α-cristobalite SiO2(101) with 4.9 single silanols per nm², band of the bend of OH bonded to Si (mixed with the Si-O stretch of OH bonded to Si; motion of the slab's own bonds; one mode per cell) at the reacting site before the step O-H* + Ir(EtCp)(cod) → O-Ir(cod)* + EtCpH (cod = 1,5-cyclooctadiene), 1.6 nm² cell
functional: r2SCAN+rVV10
remark: such values missed their lab check in r2SCAN+rVV10
harmonic wavenumber: 983 cm-1